| crystal | case | theory | remark | avg. bond length (stretching bonds) [Å] |
|---|---|---|---|---|
| (101)-oriented alpha-cristobalite SiO₂ with 4.9 Q3 Si-OH surface sites per nm² | band of the Si-O stretch of OH bonded to Si (mixed with the motion of the slab's own bonds; 2 modes per cell) at the reacting site after the step O-H* + SiH2I2 → O-SiH2I* + HI, simulation cell of 1.6 nm² | rev-vdW-DF2 | the product may have lower forms | 1.640 |
| clean silicon (100) surface with p(2×2) dimer buckling | band of the Si-Cl stretch of Cl bonded to Si (2 modes per cell) at the reacting site after the step HfCl3* → HfCl2* + Cl* (earlier: HfCl4 dissociates at its bond to Cl), simulation cell of 1.2 nm² | rev-vdW-DF2 | the product may have lower forms | 2.101 |